Calculated properties

Compound, Symmetry, System, Functional, Remark, Result
Ta5Nb2C7, C2/m, "substitutional N impurity at the C site (site 2 of 4), with 7.14% nitrogen", revTPSS, -, electronic density of states near the Fermi level (within about 0.4 eV) 0.326 states/eV per atom
HfMoO5, Cm, -, HSE06@PBE, "doubtful: the cells may differ in a second way, such as a distortion that only some of them made, so their differences needn't come from the stated change", calculated lowest direct band-gap energy E_dir 2.495 eV
sodium carbide, I4_1/acd, "(110) slab, t_film = 11.8 Å", PBE0@PBE, -, calculated VBM–CBM gap 5.18 eV
W2SSe3, P3m1, "neutral Se monovacancy (site 2 of 3), supercell size: 24 atoms, reference: pure elements", DFT-LDA, doubtful: it includes the strain energy of another functional's geometry, defect formation enthalpy ΔHf 3.35 eV
Al, Fm-3m, "(111) surface, 11.5 Å film", r2SCAN meta-GGA, -, mean nearest-neighbour (NN) spacing 2.825 Å; extent of the slab's atomic coordinates along the surface normal 9.341 Å; shortest interatomic distance 2.825 Å
PbSn4Se5, I4/mmm, -, DFT-LDA, -, elastic constant C44 20.17 GPa; Poisson's ratio (Voigt–Reuss–Hill average) 0.257; longitudinal wave velocity of the polycrystalline aggregate 3.920 km/s; S-wave velocity of the polycrystalline material 2.242 km/s; Debye temperature from elastic constants 250.7 K
TiTaNbC3, I4mm, "(110) surface, 8.9 Å film", DFT (PBE), -, electronic density of states near the Fermi level (within about 0.2 eV) 0.257 states/eV per atom
Al4AsP3, Pm, -, HSE06 hybrid DFT, doubtful: it includes the strain energy of another functional's geometry, energy relative to the composition-weighted average of AlP and AlAs in their R-3m forms 10.36 meV atom⁻¹